First-principles data

We ran DFT (r2SCAN) on GaAs [P63/mmc] and found that its density of states within about 0.2 eV of the Fermi energy is 0.381 states/eV per atom and its mean carrier speed at the Fermi energy is 8.290 10⁵ m/s.